Computed values

Q: What does PBEsol give for Ga₃In₂N₄Sb in Imm2?
A: The lowest optical phonon at the zone centre (negative if imaginary) is 34.21 cm⁻¹.